C<sub>10</sub>H<sub>10</sub>Br<sub>4</sub>MnN<sub>2</sub> (C2/c) / r2SCAN+rVV10 / single-crystal elastic constant C11: 37.3 GPa / single-crystal elastic constant C12: 14.1 GPa / single-crystal elastic constant C13: 28.8 GPa / single-crystal elastic constant C22: 50.7 GPa / single-crystal elastic constant C23: 13.2 GPa / single-crystal elastic constant C33: 43.0 GPa
LaY4As5 (C2/m) / r2SCAN+rVV10 / single-crystal elastic constant C11: 138 GPa / single-crystal elastic constant C12: 58.9 GPa / single-crystal elastic constant C13: 44.5 GPa / single-crystal elastic constant C22: 149 GPa / single-crystal elastic constant C23: 33.7 GPa / single-crystal elastic constant C33: 163 GPa
LaCo<sub>2</sub>AlC (Cmcm) / DFT-r2SCAN / single-crystal elastic constant C11: 158 GPa / single-crystal elastic constant C12: 22.4 GPa / single-crystal elastic constant C13: 76.4 GPa / single-crystal elastic constant C22: 194 GPa / single-crystal elastic constant C23: 47.9 GPa / single-crystal elastic constant C33: 209 GPa
FeRh2Pt8 (C2/m) / DFT-r2SCAN / single-crystal elastic constant C46: 2.2 GPa
SrGeV<sub>2</sub>O<sub>8</sub> (C2/c) / DFT-r2SCAN / single-crystal elastic constant C11: 97.7 GPa / single-crystal elastic constant C12: 57.2 GPa / single-crystal elastic constant C13: 30.9 GPa / single-crystal elastic constant C22: 199 GPa / single-crystal elastic constant C23: 58.5 GPa / single-crystal elastic constant C33: 120 GPa
Er<sub>2</sub>CoGe<sub>2</sub> (C2/m) / DFT-r2SCAN / single-crystal elastic constant C46: 8.9 GPa
C5H7N2O3PZn (P21/c) / r2SCAN+rVV10 / single-crystal elastic constant C44: 13.5 GPa / single-crystal elastic constant C55: 11.2 GPa / single-crystal elastic constant C66: 9.5 GPa / single-crystal elastic constant C15: 2.3 GPa / single-crystal elastic constant C25: -3.4 GPa / single-crystal elastic constant C35: -1.9 GPa
La<sub>2</sub>Rh<sub>3</sub>PtSn<sub>4</sub> (P-4m2) / DFT-r2SCAN (remark: elastically unstable) / single-crystal elastic constant C11: 148 GPa / single-crystal elastic constant C12: 73.3 GPa / single-crystal elastic constant C13: 116 GPa / single-crystal elastic constant C33: 151 GPa / single-crystal elastic constant C44: 4.7 GPa / single-crystal elastic constant C66: -5.9 GPa
Ba2V2O7 (P-1) / DFT-r2SCAN / single-crystal elastic constant C45: -3.2 GPa / single-crystal elastic constant C46: -2.7 GPa / single-crystal elastic constant C56: 0.7 GPa
BaAl<sub>4</sub>As<sub>2</sub>O<sub>12</sub> (I4/m) / DFT-r2SCAN / single-crystal elastic constant C16: -41.2 GPa
La<sub>4</sub>SnPS<sub>2</sub> (P2/m) / r2SCAN+rVV10 / single-crystal elastic constant C46: 20.5 GPa
Ca<sub>2</sub>RhSn<sub>8</sub> (P4/mmm) / DFT-r2SCAN / single-crystal elastic constant C11: 92.3 GPa / single-crystal elastic constant C12: 45.9 GPa / single-crystal elastic constant C13: 41.9 GPa / single-crystal elastic constant C33: 92.6 GPa / single-crystal elastic constant C44: 25.9 GPa / single-crystal elastic constant C66: 33.1 GPa
ZnCN2 (I-42d) / DFT-r2SCAN / single-crystal elastic constant C11: 80.8 GPa / single-crystal elastic constant C12: 51.4 GPa / single-crystal elastic constant C13: 97.7 GPa / single-crystal elastic constant C33: 253 GPa / single-crystal elastic constant C44: 23.8 GPa / single-crystal elastic constant C66: 26.9 GPa
Eu<sub>2</sub>Te<sub>4</sub>O<sub>11</sub> (C2/c) / DFT-r2SCAN / single-crystal elastic constant C11: 131 GPa / single-crystal elastic constant C12: 27.8 GPa / single-crystal elastic constant C13: 33.2 GPa / single-crystal elastic constant C22: 107 GPa / single-crystal elastic constant C23: 39.2 GPa / single-crystal elastic constant C33: 71.3 GPa
La(SeO<sub>3</sub>)F (P2<sub>1</sub>/c) / DFT-r2SCAN / single-crystal elastic constant C44: 34.0 GPa / single-crystal elastic constant C55: 24.6 GPa / single-crystal elastic constant C66: 14.1 GPa / single-crystal elastic constant C15: -3.6 GPa / single-crystal elastic constant C25: -10.3 GPa / single-crystal elastic constant C35: -7.4 GPa
thiogallate-type CdAl<sub>2</sub>S<sub>4</sub> / DFT-r2SCAN / single-crystal elastic constant C11: 64.2 GPa / single-crystal elastic constant C12: 29.2 GPa / single-crystal elastic constant C13: 37.1 GPa / single-crystal elastic constant C33: 60.1 GPa / single-crystal elastic constant C44: 34.8 GPa / single-crystal elastic constant C66: 30.6 GPa
Zr<sub>5</sub>Ru<sub>6</sub>Sb (Immm) / DFT-r2SCAN / single-crystal elastic constant C11: 305 GPa / single-crystal elastic constant C12: 138 GPa / single-crystal elastic constant C13: 148 GPa / single-crystal elastic constant C22: 310 GPa / single-crystal elastic constant C23: 137 GPa / single-crystal elastic constant C33: 300 GPa
AgScSnSeS2 (Cmcm) / DFT-r2SCAN / single-crystal elastic constant C44: 10.5 GPa / single-crystal elastic constant C55: 24.2 GPa / single-crystal elastic constant C66: 24.4 GPa
InAlO<sub>3</sub> (P6<sub>3</sub>/mmc) / DFT-r2SCAN / single-crystal elastic constant C11: 317 GPa / single-crystal elastic constant C12: 158 GPa / single-crystal elastic constant C13: 146 GPa / single-crystal elastic constant C33: 335 GPa / single-crystal elastic constant C44: 126 GPa
CuPtAsS<sub>2</sub> (Cmc2<sub>1</sub>) / DFT-r2SCAN / single-crystal elastic constant C44: 37.9 GPa / single-crystal elastic constant C55: 49.1 GPa / single-crystal elastic constant C66: 55.2 GPa
vendidaite (Al<sub>2</sub>(SO<sub>4</sub>)(OH)<sub>3</sub>Cl·6H<sub>2</sub>O) / r2SCAN+rVV10 / single-crystal elastic constant C44: 24.4 GPa / single-crystal elastic constant C55: 19.4 GPa / single-crystal elastic constant C66: 13.5 GPa / single-crystal elastic constant C15: 0.9 GPa / single-crystal elastic constant C25: 5.8 GPa / single-crystal elastic constant C35: 16.3 GPa
Cu<sub>3</sub>ZnF<sub>8</sub> (P1) / DFT-r2SCAN / single-crystal elastic constant C24: 13.0 GPa / single-crystal elastic constant C25: -5.8 GPa / single-crystal elastic constant C26: -17.1 GPa / single-crystal elastic constant C34: 18.4 GPa / single-crystal elastic constant C35: 6.8 GPa / single-crystal elastic constant C36: -4.7 GPa
Ag<sub>2</sub>Mg(SeO<sub>3</sub>)<sub>2</sub> (C2/m) / DFT-r2SCAN (remark: elastically unstable) / single-crystal elastic constant C44: -10.9 GPa / single-crystal elastic constant C55: 34.5 GPa / single-crystal elastic constant C66: 21.6 GPa / single-crystal elastic constant C15: 35.0 GPa / single-crystal elastic constant C25: -0.1 GPa / single-crystal elastic constant C35: 7.4 GPa
Ba7Ga4As9 (Pmmn) / r2SCAN+rVV10 / single-crystal elastic constant C11: 89.8 GPa / single-crystal elastic constant C12: 33.0 GPa / single-crystal elastic constant C13: 29.3 GPa / single-crystal elastic constant C22: 60.3 GPa / single-crystal elastic constant C23: 21.4 GPa / single-crystal elastic constant C33: 81.3 GPa